Simulation summary

We ran CCSD(T)//ωB97X-D3(BJ) on the gas-phase dissociative electron attachment e⁻ + BeH2 → BeH + H⁻ (remark: not checked against measurements) and found that its minimum energy thermochemically required for the reaction at 0 K is 3.27 eV.
We ran ωB97M-V//ωB97X-D3(BJ) on the gas-phase dissociative electron attachment e⁻ + GaMe2(dmp) → GaMe(dmp) + CH3⁻ (dmp: 3-dimethylaminopropyl) (remark: not checked against measurements) and found that its minimum energy thermochemically required for the reaction at 0 K is 3.30 eV.
When dissociative electron capture by gaseous SiHF$_2$I to give SiHFI⁻ and atomic fluorine is calculated with CCSD(T)//ωB97X-D3(BJ) (remark: not checked against measurements), the minimum energy thermochemically required for the reaction at 0 K is 4.33 eV.
When electron-attachment-induced OH loss from gas-phase SiCl$_2$(OH)$_2$ giving SiCl$_2$(OH)⁻ is calculated with PBE0-D3(BJ)//ωB97X-D3(BJ) (remark: not checked against measurements), the minimum energy thermochemically required for the reaction at 0 K is 2.98 eV.
We ran PBE0-D3(BJ)//ωB97X-D3(BJ) on the electron-induced dipolar dissociation of gaseous IrOF$_4$ into F⁻ and IrOF$_3$⁺ (remark: not checked against measurements) and found that its minimum energy thermochemically required for the reaction at 0 K is 10.64 eV.
When the gas-phase ion-pair formation e⁻ + PHMe → PMe⁺ + H⁻ + e⁻ is calculated with ωB97M-V//ωB97X-D3(BJ) (remark: not checked against measurements), the minimum energy thermochemically required for the reaction at 0 K is 11.14 eV.
We ran B2GP-PLYP-D3(BJ)//ωB97X-D3(BJ) on the gas-phase dissociative electron attachment e⁻ + SiMe3(O2CH) → SiMe3 + O2CH⁻ (remark: not checked against measurements) and found that its minimum energy thermochemically required for the reaction at 0 K is 1.89 eV.
When the gas-phase dissociative electron attachment e⁻ + PH2(SiH3) → PH(SiH3)⁻ + H is calculated with B2GP-PLYP-D3(BJ)//ωB97X-D3(BJ) (remark: not checked against measurements), the minimum energy thermochemically required for the reaction at 0 K is 1.62 eV.
We ran B2GP-PLYP-D3(BJ)//ωB97X-D3(BJ) on the gas-phase dissociative electron attachment e⁻ + FeCp(CO) → FeCp⁻ + CO (remark: not checked against measurements; spin-contaminated) and found that its minimum energy thermochemically required for the reaction at 0 K is 0.84 eV.
When the gas-phase dissociative electron attachment e⁻ + YH2(NH2) → YH2 + NH2⁻ is calculated with r2SCAN-D4//ωB97X-D3(BJ) (remark: not checked against measurements), the minimum energy thermochemically required for the reaction at 0 K is 3.65 eV.
We ran ωB97M-V//ωB97X-D3(BJ) on the gas-phase dissociative electron attachment e⁻ + ZnEt(NHMe) → Zn(NHMe) + C2H5⁻ (remark: not checked against measurements) and found that its minimum energy thermochemically required for the reaction at 0 K is 3.23 eV.
When the gas-phase dissociative electron attachment e⁻ + InCl2(OSiMe3) → InCl2⁻ + OSiMe3 is calculated with PBE0-D3(BJ)//ωB97X-D3(BJ) (remark: not checked against measurements), the minimum energy thermochemically required for the reaction at 0 K is 0.29 eV.
We ran PBE0-D3(BJ)//ωB97X-D3(BJ) on the gas-phase ion-pair formation e⁻ + InBr3(NHMe2) → InBr3⁻ + HNMe2⁺ + e⁻ (remark: not checked against measurements) and found that its minimum energy thermochemically required for the reaction at 0 K is 6.99 eV.
We ran CCSD(T)//ωB97X-D3(BJ) on the gas-phase dissociative ionization e⁻ + RuEt(CO)2 → RuEt(CO) + CO⁺ + 2 e⁻ (remark: not checked against measurements) and found that its minimum energy thermochemically required for the reaction at 0 K is 15.82 eV.
We ran r2SCAN-D4//ωB97X-D3(BJ) on the gas-phase dissociative electron attachment e⁻ + Ge(allyl)Me3 → Ge(allyl)Me2 + CH3⁻ (remark: not checked against measurements) and found that its minimum energy thermochemically required for the reaction at 0 K is 3.25 eV.
We ran CCSD(T)//ωB97X-D3(BJ) on the gas-phase ion-pair formation e⁻ + S(OH)(OEt) → S(OEt)⁺ + OH⁻ + e⁻ (remark: not checked against measurements) and found that its minimum energy thermochemically required for the reaction at 0 K is 10.02 eV.
When the gas-phase ion-pair formation e⁻ + SnBr4 → SnBr3⁺ + Br⁻ + e⁻ is calculated with B2GP-PLYP-D3(BJ)//ωB97X-D3(BJ) (remark: not checked against measurements), the minimum energy thermochemically required for the reaction at 0 K is 7.92 eV.
We ran PBE0-D3(BJ)//ωB97X-D3(BJ) on the gas-phase reaction e + C$_2$F$_3$I → CFICF + F⁺ + 2e (parent molecule: trifluoroiodoethylene) and found that its minimum energy thermochemically required for the reaction at 0 K is 22.72 eV.
We ran B2GP-PLYP-D3(BJ)//ωB97X-D3(BJ) on the gas-phase dissociative electron attachment e⁻ + BMe2(NH3) → BMe2⁻ + NH3 (remark: not checked against measurements) and found that its minimum energy thermochemically required for the reaction at 0 K is 0.81 eV.
When gas-phase CO⁺ formation via e⁻ + CoI(CO)$_3$ → CoI(CO)$_2$ + CO⁺ + 2e⁻ is calculated with r2SCAN-D4//ωB97X-D3(BJ) (remark: not checked against measurements; a ground state's spin is unsure), the minimum energy thermochemically required for the reaction at 0 K is 15.12 eV.
When the gas-phase dissociative ionization e⁻ + Zn(allyl)Cl → ZnCl + allyl⁺ + 2 e⁻ is calculated with ωB97M-V//ωB97X-D3(BJ) (remark: not checked against measurements), the minimum energy thermochemically required for the reaction at 0 K is 10.50 eV.
We ran ωB97M-V//ωB97X-D3(BJ) on the gas-phase dissociative electron attachment e⁻ + IrMe → Ir + CH3⁻ (remark: not checked against measurements) and found that its minimum energy thermochemically required for the reaction at 0 K is 2.79 eV.
When the gas-phase dissociative ionization e⁻ + SiH2Et → SiHEt + H⁺ + 2 e⁻ is calculated with CCSD(T)//ωB97X-D3(BJ) (remark: not checked against measurements), the minimum energy thermochemically required for the reaction at 0 K is 16.50 eV.
When Se(SiH$_3$)(g) + e⁻ → Se(g) + SiH$_3$⁻(g) is calculated with CCSD(T)//ωB97X-D3(BJ) (remark: not checked against measurements), the minimum energy thermochemically required for the reaction at 0 K is 1.71 eV.
We ran ωB97M-V//ωB97X-D3(BJ) on the gas-phase dissociative electron attachment e⁻ + SiH(NHtBu)2 → SiH(NHtBu) + NHtBu⁻ (remark: not checked against measurements) and found that its minimum energy thermochemically required for the reaction at 0 K is 1.62 eV.
When the gas-phase dissociative ionization e⁻ + SiMe(vinyl) → SiMe + C2H3⁺ + 2 e⁻ is calculated with ωB97M-V//ωB97X-D3(BJ) (remark: not checked against measurements), the minimum energy thermochemically required for the reaction at 0 K is 12.15 eV.
We ran B2GP-PLYP-D3(BJ)//ωB97X-D3(BJ) on the gas-phase dissociative ionization e⁻ + Ir(OMe)2 → Ir(OMe)⁺ + OCH3 + 2 e⁻ (remark: not checked against measurements; a ground state's spin is unsure) and found that its minimum energy thermochemically required for the reaction at 0 K is 11.97 eV.
We ran CCSD(T)//ωB97X-D3(BJ) on the electron-induced dipolar dissociation of gaseous ICl$_2$ into Cl⁻ and ICl⁺ (remark: not checked against measurements) and found that its minimum energy thermochemically required for the reaction at 0 K is 7.23 eV.
When the gas-phase dissociative ionization e⁻ + InEtCl → InEt⁺ + Cl + 2 e⁻ is calculated with r2SCAN-D4//ωB97X-D3(BJ) (remark: not checked against measurements), the minimum energy thermochemically required for the reaction at 0 K is 9.92 eV.
When the gas-phase dissociative electron attachment e⁻ + Ru(EtCp)Me(CO)2 → Ru(EtCp)(CO)2 + CH3⁻ is calculated with B2GP-PLYP-D3(BJ)//ωB97X-D3(BJ) (remark: not checked against measurements), the minimum energy thermochemically required for the reaction at 0 K is 2.46 eV.
We ran r2SCAN-D4//ωB97X-D3(BJ) on the gas-phase ion-pair formation e⁻ + GaF3(CO) → GaF3⁻ + CO⁺ + e⁻ (remark: not checked against measurements) and found that its minimum energy thermochemically required for the reaction at 0 K is 12.44 eV.
When gas-phase negative ion formation via e⁻ + RuCl₂(CO)₄ → RuCl(CO)₄⁻ + Cl is calculated with B2GP-PLYP-D3(BJ)//ωB97X-D3(BJ) (remark: not checked against measurements), the minimum energy thermochemically required for the reaction at 0 K is 0.01 eV.